DFT results

r²SCAN+U+rVV10 run on Ni(NO3)2·4H2O (P-1) finished: electron effective mass mn* (density of states) = 6.9 mₑ, CB effective density of states at 300 K = 4.5e+20 cm⁻³, ΔE to next CB (same spin) = 0.06 eV, E_CBM(opposite spin) − E_CBM = 0.00 eV, effective hole mass = 4.6 mₑ, hole density-of-states effective mass = 3.9 mₑ
r²SCAN+rVV10 run on Cs₄Pr₃DyS₈ (R3̄m) finished: electron effective mass mn* (density of states) = 0.89 mₑ, CB effective density of states at 300 K = 2.1e+19 cm⁻³, energy separation to the next conduction band = 0.01 eV, effective hole mass = 1.0 mₑ, hole density-of-states effective mass = 2.0 mₑ, effective density of states at the valence band edge at 300 K = 7e+19 cm⁻³
r²SCAN+rVV10 run on Pb₄MnS₅ (I4) finished: electron effective mass mn* (density of states) = 0.75 mₑ, CB effective density of states at 300 K = 1.6e+19 cm⁻³, ΔE to next CB (same spin) = 0.62 eV, effective hole mass = 0.55 mₑ, hole density-of-states effective mass = 1.7 mₑ, effective density of states at the valence band edge at 300 K = 5.6e+19 cm⁻³
r²SCAN run on Be₂(BO₃)I (R3̄c) finished: electron effective mass mn* (density of states) = 1.6 mₑ, CB effective density of states at 300 K = 5.3e+19 cm⁻³, energy separation to the next conduction band = 0.00 eV, effective hole mass = 1.9 mₑ, hole density-of-states effective mass = 2.6 mₑ, effective density of states at the valence band edge at 300 K = 1.1e+20 cm⁻³
r²SCAN run on Li₃NiCr₃S₈ (R3̄m) finished: electron effective mass mn* (density of states) = 0.75 mₑ, CB effective density of states at 300 K = 1.6e+19 cm⁻³, ΔE to next CB (same spin) = 0.02 eV, effective hole mass = 2.0 mₑ, hole density-of-states effective mass = 3.7 mₑ, effective density of states at the valence band edge at 300 K = 1.8e+20 cm⁻³
r²SCAN run on Gd3SbO7 (Cmcm) finished: electron effective mass mn* (density of states) = 0.59 mₑ, CB effective density of states at 300 K = 1.1e+19 cm⁻³, ΔE to next CB (same spin) = 0.65 eV, effective hole mass = 1.8 mₑ, hole density-of-states effective mass = 2.2 mₑ, effective density of states at the valence band edge at 300 K = 8.4e+19 cm⁻³
r²SCAN run on Ag₄MnGe₂S₇ (Cc) finished: electron effective mass mn* (density of states) = 0.25 mₑ, CB effective density of states at 300 K = 3.1e+18 cm⁻³, ΔE to next CB (same spin) = 0.41 eV, effective hole mass = 2.7 mₑ, hole density-of-states effective mass = 2.9 mₑ, effective density of states at the valence band edge at 300 K = 1.2e+20 cm⁻³
r²SCAN run on Ca₂Ge(PO₄)₂·2H₂O (P1̄) finished: electron effective mass mn* (density of states) = 2.4 mₑ, CB effective density of states at 300 K = 9.4e+19 cm⁻³, energy separation to the next conduction band = 0.57 eV, effective hole mass = 2.2 mₑ, hole density-of-states effective mass = 4.5 mₑ, effective density of states at the valence band edge at 300 K = 2.4e+20 cm⁻³
r²SCAN+rVV10 run on C₁₂H₈Br₂MnN₄ (Pnnm) finished: electron effective mass mn* (density of states) = 5.7 mₑ, CB effective density of states at 300 K = 3.4e+20 cm⁻³, ΔE to next CB (same spin) = 0.00 eV, effective hole mass = 3.2 mₑ, hole density-of-states effective mass = 6.5 mₑ, effective density of states at the valence band edge at 300 K = 4.1e+20 cm⁻³
r²SCAN+rVV10 run on C₂H₅ClN₄ (P2₁/c) finished: electron effective mass mn* (density of states) = 6.8 mₑ, CB effective density of states at 300 K = 4.5e+20 cm⁻³, energy separation to the next conduction band = 0.00 eV, effective hole mass = 20 mₑ, hole density-of-states effective mass = 12 mₑ, effective density of states at the valence band edge at 300 K = 1.1e+21 cm⁻³
r²SCAN+rVV10 run on CaY2Se4 (Cmcm) finished: electron effective mass mn* (density of states) = 0.74 mₑ, CB effective density of states at 300 K = 1.6e+19 cm⁻³, energy separation to the next conduction band = 0.03 eV, effective hole mass = 0.70 mₑ, hole density-of-states effective mass = 1.0 mₑ, effective density of states at the valence band edge at 300 K = 2.6e+19 cm⁻³
r²SCAN run on RbTlIrF₆ (P3̄1c) finished: electron effective mass mn* (density of states) = 22 mₑ, CB effective density of states at 300 K = 2.6e+21 cm⁻³, ΔE to next CB (same spin) = 1.99 eV, effective hole mass = 26 mₑ, hole density-of-states effective mass = 17 mₑ, effective density of states at the valence band edge at 300 K = 1.7e+21 cm⁻³
r²SCAN run on lithium disilicate (Li₂Si₂O₅) (Pbcn) finished: electron effective mass mn* (density of states) = 0.55 mₑ, CB effective density of states at 300 K = 1e+19 cm⁻³, energy separation to the next conduction band = 0.44 eV, effective hole mass = 6.3 mₑ, hole density-of-states effective mass = 10 mₑ, effective density of states at the valence band edge at 300 K = 8e+20 cm⁻³
r²SCAN+rVV10 run on K₂RuONBr₅ (Pnma) finished: electron effective mass mn* (density of states) = 2.7 mₑ, CB effective density of states at 300 K = 1.1e+20 cm⁻³, energy separation to the next conduction band = 0.00 eV, effective hole mass = 7.4 mₑ, hole density-of-states effective mass = 9.5 mₑ, effective density of states at the valence band edge at 300 K = 7.4e+20 cm⁻³
r²SCAN run on Rb2Cr4O13 (P21/c) finished: electron effective mass mn* (density of states) = 12 mₑ, CB effective density of states at 300 K = 1e+21 cm⁻³, energy separation to the next conduction band = 0.00 eV, hole density-of-states effective mass = 14 mₑ, effective density of states at the valence band edge at 300 K = 1.3e+21 cm⁻³, ΔE(VB1–VB2) = 0.00 eV
r²SCAN+rVV10 run on Li₂SrThSe₄ (P2/m) finished: electron effective mass mn* (density of states) = 0.85 mₑ, CB effective density of states at 300 K = 2e+19 cm⁻³, energy separation to the next conduction band = 0.91 eV, effective hole mass = 1.1 mₑ, hole density-of-states effective mass = 2.4 mₑ, effective density of states at the valence band edge at 300 K = 9.3e+19 cm⁻³
r²SCAN run on ZnMnPa₂O₈ (C2) finished: electron effective mass mn* (density of states) = 7.0 mₑ, CB effective density of states at 300 K = 4.6e+20 cm⁻³, ΔE to next CB (same spin) = 0.09 eV, effective hole mass = 5.0 mₑ, hole density-of-states effective mass = 5.1 mₑ, effective density of states at the valence band edge at 300 K = 2.9e+20 cm⁻³
r²SCAN+rVV10 run on ordered Cd₀.₅Zn₀.₅Se (P4̄m2) finished: electron effective mass mn* (density of states) = 0.11 mₑ, CB effective density of states at 300 K = 9.4e+17 cm⁻³, energy separation to the next conduction band = 2.04 eV, effective hole mass = 0.62 mₑ, hole density-of-states effective mass = 1.3 mₑ, effective density of states at the valence band edge at 300 K = 3.7e+19 cm⁻³
r²SCAN+rVV10 run on Tl3Pm2AcTe6 (C2/m) finished: electron effective mass mn* (density of states) = 1.6 mₑ, CB effective density of states at 300 K = 4.9e+19 cm⁻³, energy separation to the next conduction band = 0.14 eV, effective hole mass = 0.25 mₑ, hole density-of-states effective mass = 0.24 mₑ, effective density of states at the valence band edge at 300 K = 2.9e+18 cm⁻³
r²SCAN run on NaCaAlSi₂O₇ (P2₁) finished: electron effective mass mn* (density of states) = 0.48 mₑ, CB effective density of states at 300 K = 8.2e+18 cm⁻³, energy separation to the next conduction band = 1.74 eV, effective hole mass = 5.6 mₑ, hole density-of-states effective mass = 5.6 mₑ, effective density of states at the valence band edge at 300 K = 3.3e+20 cm⁻³
r²SCAN+U+rVV10 run on CsAgNiCl₆ (P312) finished: electron effective mass mn* (density of states) = 13 mₑ, CB effective density of states at 300 K = 1.2e+21 cm⁻³, ΔE to next CB (same spin) = 0.03 eV, effective hole mass = 6.4 mₑ, hole density-of-states effective mass = 12 mₑ, effective density of states at the valence band edge at 300 K = 1e+21 cm⁻³
r²SCAN+rVV10 run on Rb5KBi2 (P-6m2) finished: electron effective mass mn* (density of states) = 0.11 mₑ, CB effective density of states at 300 K = 9.1e+17 cm⁻³, energy separation to the next conduction band = 2.00 eV, effective hole mass = 2.9 mₑ, hole density-of-states effective mass = 6.9 mₑ, effective density of states at the valence band edge at 300 K = 4.5e+20 cm⁻³
r²SCAN run on Sr3GeO5 (P-43m) finished: electron effective mass mn* (density of states) = 0.41 mₑ, CB effective density of states at 300 K = 6.5e+18 cm⁻³, energy separation to the next conduction band = 2.00 eV, effective hole mass = 1.9 mₑ, hole density-of-states effective mass = 16 mₑ, effective density of states at the valence band edge at 300 K = 1.7e+21 cm⁻³
r²SCAN run on tantalum pentoxide (Ta₂O₅) (Cm) finished: electron effective mass mn* (density of states) = 4.8 mₑ, CB effective density of states at 300 K = 2.6e+20 cm⁻³, energy separation to the next conduction band = 0.31 eV, effective hole mass = 3.3 mₑ, hole density-of-states effective mass = 5.0 mₑ, effective density of states at the valence band edge at 300 K = 2.8e+20 cm⁻³